{"compound": "InGaZnO₄ in a low-density amorphous state at 5.53 g/cm³", "system": "O atom (neighbours Ga at 1.84 Å (which has 3 O), Zn at 1.95 Å (4 O), In at 2.16 Å (6 O); 3.06 Å from the defect) at an O vacancy (charge 0; the missing O was bonded to 1 In, 2 Ga and 1 Zn; nearest metals Ga at 1.7 Å, Zn at 1.8 Å, In at 2.4 Å, Ga at 2.5 Å and Ga at 3.4 Å)", "method": "HSE06 ΔSCF on r2SCAN geometries", "remark": "not checked against measurements; a learned potential made the glass", "O 1s core-level binding energy shift relative to the O average in the defect-free film [eV]": -1.11}
{"compound": "AlH* → Al* + H* on Ru(0001)", "method": "rev-vdW-DF2", "stretched Al-H bond length in the TS geometry (bond breaking) [Å]": 2.38, "magnitude of the imaginary frequency at the transition state in the rigid-slab approximation [cm⁻¹]": 425, "q_Bader(ads) at the TS [e]": 0.90}
{"compound": "Ir", "space_group": "Fm3̄m, No. 225", "system": "1/2⟨110⟩ dislocation with an angle of 60° between its Burgers vector and line direction, b ∥ ⟨110⟩ with b = 1/2⟨110⟩, ξ ∥ ⟨110⟩, (111) glide plane, periodic array of dipoles with cores spaced 24 Å", "method": "r2SCAN on PBEsol geometries", "remark": "not checked against measurements", "E_core + E_el per unit length of dislocation [eV/Å]": 2.098}
{"compound": "Si", "system": "Zn at a substitutional site paired with the F interstitial (Zn(Si)–Fᵢ), charge -1, C1 symmetry, local vibrational mode: the only one, mainly a stretch of Si-F", "method": "RPBE at r2SCAN's lattice", "harmonic vibrational frequency (64-site supercell, single k-point) [cm⁻¹]": 726}
{"compound": "the reaction cyclo[CH(SiI3)CHCHCHCH]* → (Cp)* + SiI3* on Si-terminated NiSi2(111)", "method": "RPBE//rev-vdW-DF2", "remark": "a lower path, on which other bonds change too, may exist", "activation energy (E_a) relative to the adsorbed reactant state [eV]": 1.33, "E_TS − E(gas-phase reactant) [eV]": 1.21}
{"compound": "rutile-type TiO₂ with 1 Ge substituted for Ti per 8 formula units", "system": "(110) epi layer, fully strained to IrO₂, sp. gr. Cm, ideal rutile cell setting, a ≤ b", "method": "PBEsol on r2SCAN+rVV10 geometries", "remark": "this method missed its lab check; for one orientation of the dopants", "aa component of the electronic dielectric tensor": 7.18, "relative permittivity at optical frequencies for E ∥ b": 7.18, "optical dielectric constant along the c axis": 7.59}
{"compound": "reaction HI* + O* → OH* + I* on Al-terminated γ-TiAl(110)", "method": "harmonic transition-state theory on r2SCAN+rVV10//rev-vdW-DF2", "remark": "the same calculation in rev-vdW-DF2 missed its lab check on barriers; a lower minimum than the products' lies just after the saddle; the slab's lower magnetic state isn't used", "log10(k_rev/s⁻¹) at 300 °C, per site at unit coverages": 8.8}
{"compound": "the aqueous reaction H2O + InCl2(AsH2)(H2O) → AsH3 + InCl2(OH)(H2O)", "system": "undissociated molecules at 1 mol/L in pure water, no explicit solvent", "method": "ωB97M-V/SMD//B3LYP-D4", "remark": "checked against only a few measurements", "ΔG of reaction (25 °C) [kJ/mol]": 50.2, "electronic reaction energy [kJ/mol]": 70.6}
{"compound": "H_i in a stack of amorphous Al₂O₃ between W(110) electrodes at 6.2 excess O per square nanometre", "system": "at a depth of 3.8 Å into the electrode from interface 1, 8.8×10¹³ cm⁻²", "method": "DFT (PBEsol)", "remark": "one site in one model; not checked against measurements", "E_form (E_F = electrode Fermi level, μ referenced to molecular H₂) [eV]": 0.59}
{"compound": "Li5Sn2", "space_group": "R-3m", "system": "r2SCAN structure", "method": "r2SCAN+SOC + Boltzmann transport with a constant mean free path", "remark": "the same calculation in r2SCAN missed its lab check", "low-field Hall coefficient R_0 for H ∥ a at T = 295 K [×10⁻¹⁰ m³/C]": 3.15, "low-field ordinary R_H (295 K, H ∥ c) [×10⁻¹⁰ m³/C]": 2.32, "295 K ordinary Hall coeff. (low field, avg. over directions, − for electrons, + for holes) [×10⁻¹⁰ m³/C]": 2.87}
{"compound": "diamond-cubic Ge", "space_group": "Fd-3m", "system": "N on Ge's site next to Si on Ge's site, at the measured lattice, charge 0, Cs symmetry, local vibrational mode: the 3rd highest of 5, mainly a stretch of Ge-Si", "method": "HSE06 hybrid DFT", "harmonic vibrational frequency (64-site supercell, single k-point) [cm⁻¹]": 388}
{"compound": "Ge–Ge bond cleavage by water in the Ge cluster model GeH(GeH₃)F-GeH₃ in the aqueous phase", "system": "in neat water with 3 additional explicit waters, associative route", "method": "PBE0-D3(BJ)/SMD//B3LYP-D4", "remark": "this method missed its lab check; ωB97M-V's barriers for Ge and SiGe are far above those from measured etch rates", "ΔG‡ at 25 °C (maximum rise in G from the reactants or any prior minimum) [kJ/mol]": 136.0, "common logarithm of the transition-state theory (TST) rate per bond per second in pure water at 25 °C": -11.0}